Simulation summary

| Formula | Space group | Method | Color coordinate L* | CIE a* | CIE 1976 b* coordinate | Colour coordinate C* (CIELAB) |
|---|---|---|---|---|---|---|
| Pt$_{2}$CuZn | Fm-3m | r²SCAN | 81 | -2 | 5 | 5 |
| Ti4SnC2Sb | P-6m2 | r²SCAN | 74 | -1 | 5 | 5 |
| Sc$_{6}$PdSb$_{2}$ | P-62m | r²SCAN | 69 | 2 | 3 | 4 |
| Lu$_{3}$Pt$_{4}$ | R-3 | r²SCAN | 79 | -2 | 5 | 5 |